First-principles data

Crystal; Space group; Functional; Average volume per atom [Å³ per atom]
hexagonal BeCu₄Li; #187; r2SCAN meta-GGA; 12.9
K2Na2Se3S3; P21; r²SCAN+rVV10; 25.2